Computed values

## Cd2 S4 Te1 Zn3 (space group No. 160)
DFT-PBEsol results
atomic volume: 23 Å3/atom

## Ag3 Te4 V1 (space group No. 215), biaxial ε∥ = +1%, (110) plane
DFT-HSE06 results
atomic volume: 35 Å3/atom

## Ge2Si (space group P-3m1), -1.5% biaxial strain in the (0001) plane
MS2 results
atomic volume: 21 Å3/atom

## Mo1 Nb2 Zr1 (space group No. 65)
DFT-PBEsol results
atomic volume: 18 Å3/atom

## Pd2 Pt3 (space group No. 164)
MS0 results
atomic volume: 15 Å3/atom

## Ta2Se3 (space group P21/m), -1% biaxial strain in the (010) plane
r²SCAN+SOC results
atomic volume: 20 Å3/atom

## Au7 Rh1 Ti4 (space group No. 12)
DFT-PBEsol results
atomic volume: 16 Å3/atom

## Mo1 S1 Se1 (space group No. 8)
PET-MAD-S 1.6+D3(BJ) (machine-learned potential) results
atomic volume: 19 Å3/atom